crystal, space group, system, method, remark, ballistic conductance per width [G₀/nm], ballistic conductance per cross-sectional area [×10¹⁵ S/m²], ratio to the bulk's ballistic conductance per area, ratio to the bulk's conductivity (at the same constant relaxation time), share of the ballistic conductance in the majority spin channel [%]
TiAl, P4/mmm, "free-standing 2.31 nm thick (111) film, indices of the four-atom cell, 10 atomic layers, 300 K, current along [11-2]", DFT (r2SCAN), "not checked against measurements; a lower magnetic state may have been missed; magnetic here, unlike the bulk, perhaps spuriously; functionals differ widely on its moments", 13.7, 0.460, 0.579, 0.426, 55